Calculated properties

ordered VW₀.₅Mo₀.₅ in Fm-3m, cubic by r2SCAN -> density 11.04 g/cm^3, decomposition energy (negative if stable) 10 meV/atom, cohesive energy Ec 5.84 eV atom⁻¹, DOS at the Fermi level 0.72 per eV per atom
Fe₄Al₃Si in P4/mmm, tetragonal by r²SCAN+DMFT at 600 K with a fixed double counting, paramagnetic, with an assumed rate for phonons -> DMFT-calculated specific electrical resistance at 600 K 78 μΩ·cm
Sr6N3Cl2F in P-3m1 by rev-vdW-DF2 -> formation energy -1.76 eV atom⁻¹
Hg2BeTe3 in Cmc21, temperature: 300, mass of: Te, mass: 32.1 by Boltzmann equation in r²SCAN, with Te's mass set to 32.1 -> directionally averaged κL at 300 K from the r2SCAN phonon BTE with one element's mass altered 0.76 W/m-K, phonon thermal conductivity κph in the highest-κ direction at 300 K, from the Boltzmann equation with r2SCAN and a modified mass for one element 0.97 W/m-K, κ_lat along the lowest-conductivity axis (T = 300 K, BTE, r²SCAN, mass of one atomic species changed) 0.62 W/m-K, lattice thermal conductivity anisotropy κ_max/κ_min at 300 K with one element's mass changed (BTE, r2SCAN) 1.57, isotopically pure average lattice thermal conductivity at 300 K (r2SCAN, BTE, one element's mass changed) 0.76 W/m-K, mean phonon Γ/ω at 300 K (r2SCAN BTE, atomic mass of one species altered) 4.70 %
Cd₄O₃Se in I-42m, tetragonal, (102) surface by r2SCAN -> surface formation energy 0.60 J m⁻²
Cd3Se2S in Cc by r2SCAN -> aa component of the lattice thermal conductivity tensor at 300 K (BTE with r2SCAN force constants) 7.03 W/m-K, κL along b at 300 K (r2SCAN, phonon BTE) 6.24 W/m-K, κph ∥ c (300 K, BTE, r2SCAN) 6.99 W/m-K, MFP below which phonons contribute 50% of κ_lat at 300 K (r²SCAN, BTE) 222.7 nm, average LTC at 300 K excluding isotope scattering, from r2SCAN Boltzmann transport calculations 6.82 W/m-K, four-phonon contribution to the total scattering rate of heat-carrying phonons at 300 K (BTE, r2SCAN) 36.9 %
Cu₂ZnSnTe₃Se in Cm, monoclinic by r²SCAN+rVV10 -> modulus of elasticity in shear 24 GPa, E 64 GPa
CoPd₅ in Cmmm, orthorhombic, (151) surface by r2SCAN -> surface formation energy 1.70 J m⁻²